Within ωB97M-V//r2SCAN+rVV10, the reaction O-H* + Al(iBu)3 → O-Al(iBu)2* + isobutane (Al(iBu)3 = triisobutylaluminium) on a-SiO2 with a surface OH coverage of 4.1 per nm² (supercell area of 1.45 nm²) (remark: not checked against measurements; one patch of a glass that a learned potential made; the reference surface relaxed to a lower form; the slab has a lower form) is found to have a reaction energy before product desorption, relative to the separated reactants of -2.97 eV, a reaction energy from the separated reactants to the separated products of -2.64 eV, a ΔE_r for non-interacting reactants going to non-interacting products, with the surface annealed of -2.76 eV and a by-product desorption energy of 0.34 eV.
Within LAK on r2SCAN geometries, a Zn atom (bonded to 5 O; 2.59 Å from the defect) at interstitial H (charge +1; as a hydroxyl; nearest metals Ga at 2.4 Å, Zn at 2.6 Å, Zn at 2.8 Å, Ga at 2.8 Å and In at 3.0 Å) in amorphous In-Ga-Zn oxide (In:Ga:Zn = 1:1:2) (remark: such values missed their lab check; a learned potential made the glass) is found to have a ⁶⁷Zn quadrupolar coupling constant C_Q of -20.7 MHz.